Computed values

Formula & Symmetry & Case & Functional & Density of states within about 0.2 eV of the Fermi energy [states/eV per atom] \\
\hline
Nb2Co3Cu & R-3m, No. 166 & (10-10)-plane biaxial strain: -2% & LDA & 1.315 \\